{"compound": "ZnSiN2", "space_group": "P3m1", "system": "-1% biaxial strain in the (0001) plane", "method": "mBJ", "hole mass (harmonic mean over directions) [m_e]": 0.863}
{"compound": "Sr4SeO3", "space_group": "Pm-3m, no. 221", "method": "GGA-PBE", "hole mass (harmonic mean over directions) [m_e]": 0.768, "shear modulus (Hill average) [GPa]": 42.55, "Young's modulus (Hill average) [GPa]": 103.9, "highest zone-centre vibration of the computed cell [cm⁻¹]": 275.4, "Poisson's ratio (Hill average)": 0.221, "longitudinal speed of sound in a polycrystal [km/s]": 5.103}
{"compound": "MgCN2", "space_group": "R-3m", "method": "TPSS", "hole mass (harmonic mean over directions) [m_e]": 1.186}
{"compound": "cubic BaF2", "method": "GGA-PBEsol", "remark": "doubtful", "hole mass (harmonic mean over directions) [m_e]": 3.578}
{"compound": "hexagonal Li3P", "space_group": "P63/mmc, no. 194", "method": "PBE+D3(BJ)", "hole mass (harmonic mean over directions) [m_e]": 0.648}
{"compound": "rock-salt CaS", "space_group": "Fm-3m", "system": "+2% uniaxial strain along [001]", "method": "GGA-PBEsol", "hole mass (harmonic mean over directions) [m_e]": 0.478, "shear modulus (Hill average) [GPa]": 40.73, "Young's modulus (Hill average) [GPa]": 99.01, "energy relative to the unstrained cell [meV/atom]": 3.361, "uniaxial stress, positive in tension [GPa]": 2.335}
{"compound": "zinc-blende InP", "space_group": "F-43m", "system": "at 6 GPa", "method": "PBEsol+D3(BJ)", "hole mass (harmonic mean over directions) [m_e]": 0.172, "experiment": "InP (F-43m) at ambient pressure: hole mass 0.64 m_e (weighted average)"}
{"compound": "LiIS3", "space_group": "P63, no. 173", "method": "GGA-PBEsol", "remark": "doubtful", "hole mass (harmonic mean over directions) [m_e]": 3.760}
{"compound": "antifluorite Na2S", "space_group": "Fm-3m, no. 225", "system": "under 8 GPa pressure", "method": "LDA (VWN)", "remark": "doubtful", "hole mass (harmonic mean over directions) [m_e]": 0.919}
{"compound": "Cs2SnBr5Cl", "space_group": "I4mm, no. 107", "method": "GGA-PBEsol", "remark": "doubtful", "hole mass (harmonic mean over directions) [m_e]": 1.086}
{"compound": "griceite (LiF)", "system": "under 6 GPa pressure", "method": "LDA", "remark": "doubtful", "hole mass (harmonic mean over directions) [m_e]": 2.228}
{"compound": "ScInAl2N4", "space_group": "P4mm, no. 99", "system": "keeping the ScGaAl2N4 lattice", "method": "MS2", "hole mass (harmonic mean over directions) [m_e]": 0.497}
{"compound": "Ga2AlP2N", "space_group": "I-4m2", "method": "LDA", "hole mass (harmonic mean over directions) [m_e]": 0.258}
{"compound": "AgBiS2", "space_group": "R-3m", "method": "GGA-PBEsol", "hole mass (harmonic mean over directions) [m_e]": 0.253, "shear modulus (Hill average) [GPa]": 20.77, "Young's modulus (Hill average) [GPa]": 57.13, "elastic constant C11 [GPa]": 117.2, "elastic constant C12 [GPa]": 63.97}
{"compound": "ordered Ga0.25Al0.75N", "space_group": "I-42m, no. 121", "method": "GGA-PBEsol", "remark": "doubtful", "hole mass (harmonic mean over directions) [m_e]": 0.610}
{"compound": "GaAlO3", "space_group": "R3m, no. 160", "system": "ε_biax = +1% in the (0001) plane", "method": "r2SCAN+D3(BJ)", "hole mass (harmonic mean over directions) [m_e]": 0.838, "energy relative to the unstrained cell [meV/atom]": -0.305, "mean in-plane stress, positive in tension [GPa]": -0.917}